First-principles data

Within r2SCAN, substitutional Sn on the Al site (Sn(Al)) (next to 1 C and 3 N) in Al6C3N2 (#166) (1 of 24 replaced) (remark: doubtful) is found to have a cell spin magnetic moment of 0.125 Bohr magnetons and a highest spin magnetic moment among all atomic sites of 0.002 Bohr magnetons.
Within r²SCAN+D3(BJ), a neutral Cd-site vacancy (V(Cd)) (site 1 of 4) in Cd4Zn3S6Se (#160) (42-atom supercell) (remark: doubtful) is found to have a cell spin magnetic moment of 0.499 Bohr magnetons and a highest spin magnetic moment among all atomic sites of 0.106 Bohr magnetons.
A neutral K-site vacancy (V(K)) in KBaSb (#157) (27-atom supercell) was studied in LDA (remark: doubtful: the moment doesn't fit the electron count, so bands are partly filled on this k-mesh), where its cell spin magnetic moment equals 0.686 Bohr magnetons and its highest spin magnetic moment among all atomic sites equals 0.068 Bohr magnetons.
Substitutional Cr on the Ti site (Cr(Ti)) in LiNbO3-type ZnTiO3 (1 of 8 replaced) was studied in PBEsol, where its cell spin magnetic moment equals 2 Bohr magnetons and its highest spin magnetic moment among all atomic sites equals 1.681 Bohr magnetons.
A neutral Ni-site vacancy (V(Ni)) (next to 4 Cu and 8 Ni) in Ni3Cu (#12) (36-atom supercell) was studied in r2SCAN (remark: doubtful), where its cell spin magnetic moment equals 16.91 Bohr magnetons.
Within r2SCAN, substitutional Co on the Hg site (Co(Hg)) in zincblende HgS (1 of 16 replaced) is found to have a cell spin magnetic moment of 2.926 Bohr magnetons and a highest spin magnetic moment among all atomic sites of 2.386 Bohr magnetons.
Within vdW-DF, substitutional Cr on the S site (Cr(S)) (site 2 of 3) in HfS3 (#11) (1 of 24 replaced) (remark: doubtful: the moment doesn't fit the electron count, so bands are partly filled on this k-mesh) is found to have a cell spin magnetic moment of 4.658 Bohr magnetons and a highest spin magnetic moment among all atomic sites of 3.778 Bohr magnetons.
Within r2SCAN, substitutional As on the S site (As(S)) (next to 5 Gd) in GdS2 (#14) (1 of 16 replaced) (remark: doubtful: the run may have ended in a false, metastable or unconverged electronic or spin state) is found to have a cell spin magnetic moment of 56.99 Bohr magnetons.
Bi substituting for S (3-fold site) in a sheet of Sc2S3 (1 in 21) was studied in PBEsol, where its cell spin magnetic moment equals 1 Bohr magnetons and its highest spin magnetic moment among all atomic sites equals 0.322 Bohr magnetons.
As substituting for S in Mg4SSe3 (Pmn21) (1 in 8) was studied in r2SCAN, where its cell spin magnetic moment equals 1 Bohr magnetons and its highest spin magnetic moment among all atomic sites equals 0.425 Bohr magnetons.
Substitutional Ni on the Al site (Ni(Al)) in double perovskite Sr2AlNbO6 (1 of 4 replaced) was studied in PBEsol, where its cell spin magnetic moment equals 1 Bohr magnetons and its highest spin magnetic moment among all atomic sites equals 0.817 Bohr magnetons.
Within HSE06, neutral antisite Cr on the Pd sublattice (Cr(Pd)) in L12 CrPd3 (32-atom supercell) is found to have a cell spin magnetic moment of 3.887 Bohr magnetons and a highest spin magnetic moment among all atomic sites of 3.878 Bohr magnetons.